Simulation summary

* Rb3Mg2H7 (space group I4/mmm, no. 139): r2SCAN splitting of the top two valence bands 0.16 eV
* InAlP2S8 (space group P222, no. 16): r²SCAN+rVV10 splitting of the top two valence bands 0.41 eV
* LiCaPO4 (space group P31c): r2SCAN splitting of the top two valence bands 0.00 eV
* BaCdS2 (space group Pnma, no. 62): r²SCAN+rVV10 splitting of the top two valence bands 0.00 eV
* SnBSe3 (space group P1, no. 1): r²SCAN+rVV10 splitting of the top two valence bands 0.37 eV
* rhombohedral ErOF: r2SCAN splitting of the top two valence bands 0.38 eV
* LiPdF5 (space group C2/c, no. 15): r2SCAN splitting of the top two valence bands 0.00 eV
* Ba2SrTeO6 (space group C2/m, no. 12): r2SCAN splitting of the top two valence bands 0.02 eV
* TlBe2F5 (space group C2/c): r2SCAN splitting of the top two valence bands 0.00 eV
* Ca2LaBiO6 (space group P21/c): r2SCAN splitting of the top two valence bands 0.00 eV
* AgAuIn2S4 (space group I-42m): r²SCAN+rVV10 splitting of the top two valence bands 0.00 eV
* CsRbLi4As2 (space group Pmm2, no. 25): r²SCAN+rVV10 splitting of the top two valence bands 0.22 eV